formula	case	method	remark	Bader charge of Rh (ground state) [e]	Bader charge of Rh (with the core hole, counting its charge) [e]	range of the initial-state Rh 3d5/2 shifts over the like atoms (highest less lowest) [eV]
pristine Rh(111)	surface Rh atom (bonded to 9 Rh, and to F of the adsorbate; level with the adsorbate-free surface's top heavy atom; one of 8 alike) beside reacted NF3 (split into N (on Rh) and 3 × F (on Rh)), θ = 1.01 nm⁻²	r²SCAN on r²SCAN+rVV10 geometries	other products may be lower	0.14	0.01	0.17